First-principles data

Task: estimate the r2SCAN meta-GGA result for La₃AuGa₃Ge₂ (P-62m, no. 189).
Answer: D(E) averaged from about 0.2 eV below to about 0.2 eV above EF 0.486 states/eV per atom

Q: What does HISS give for a (100) film of Mg2LaSnGe (about 9 Å thick, with Al for the outermost Mg)?
A: The D(E) averaged from about 0.2 eV below to about 0.2 eV above EF is 0.415 states/eV per atom.

Q: What does HSE03 give for a Pt₃Ni(11-20) slab (R-3m, no. 166) (5.4 Å thick)?
A: The D(E) averaged from about 0.2 eV below to about 0.2 eV above EF is 0.520 states/eV per atom, the degree of spin polarisation around EF is -34.02 % and the largest atomic spin magnetic moment is 1.440 μB.

Task: estimate the DFT (PBEsol) result for a (010)-oriented slab of Nb₃Mo₂Ru (~14 Å thick ({110} of the parent cubic lattice), outermost Ru replaced by Co).
Answer: D(E) averaged from about 0.2 eV below to about 0.2 eV above EF 0.830 states/eV per atom and degree of spin polarisation around EF 0.17 %

Q: What does DFT (PBEsol) give for WP2 (C2/m)?
A: The D(E) averaged from about 0.2 eV below to about 0.2 eV above EF is 0.275 states/eV per atom.

Task: estimate the r²SCAN+rVV10 result for YNiP2 (I-4m2).
Answer: D(E) averaged from about 0.2 eV below to about 0.2 eV above EF 0.308 states/eV per atom and average Fermi velocity 6.247 10⁵ m/s

Q: What does vdW-DF2 give for Ti₂In₂N (R-3m, no. 166)?
A: The D(E) averaged from about 0.2 eV below to about 0.2 eV above EF is 0.597 states/eV per atom.

Q: What does r2SCAN meta-GGA give for a LaAuSi(11-20) slab (P-6m2, no. 187) (4.3 Å thick)?
A: The D(E) averaged from about 0.2 eV below to about 0.2 eV above EF is 0.662 states/eV per atom.